First-principles data

- NiNbSi(001) surface in Pnma, 10.5 Å film: BEEF-vdW density of states within about 0.2 eV of the Fermi level 0.803 states/eV per atom